## Ir4La2SbAs3 (P-4m2, #115)
HSE06 results
DOS near EF (about ±0.4 eV): 0.355 states/eV per atom

## CoMnGe (P63/mmc, #194), vanadium substituting for Mn, with 25% vanadium
r2SCAN results
remark: doubtful
DOS near EF (about ±0.4 eV): 0.634 states/eV per atom
spin polarization near the Fermi level: -23.07 %
M_tot per cell: 10.07 Bohr magnetons
highest spin moment of any atom: 3.434 Bohr magnetons

## Au3In4Sn2 (I-4m2)
HISS results
remark: doubtful
DOS near EF (about ±0.4 eV): 0.304 states/eV per atom

## VTi3Ge4Si4 (C2, #5), Va_Ge^{×} defect (next to 3 Ge, 2 Si, 2 Ti and 3 V), 36-atom host supercell, chemical potentials taken from the elemental phases
PBEsol results
formation enthalpy: 1.98 eV

## cubic dysprosium dihydride, (110) face, film thickness 3.7 Å
mBEEF results
work function: 2.43 eV

## CaLa2CSn (P2/m), Ga substituting for Sn, 1 in 6
r2SCAN+SOC results
remark: doubtful: it includes the strain energy of another functional's geometry
substitution energy: 1.52 eV

## H6AlO4Br (C2/c, #15), S_Br defect, 1 out of 4
r2SCAN results
M_tot per cell: 1 Bohr magnetons
highest spin moment of any atom: 0.609 Bohr magnetons

## magnesium telluride (F-43m, #216)
GW (G0W0@r2SCAN) results
theoretical widest gap in the density of states around EF: 3.848 eV
theoretical occupied-unoccupied gap: 3.848 eV
measured: band gap = 3.4 eV (zincblende, direct, low temperature)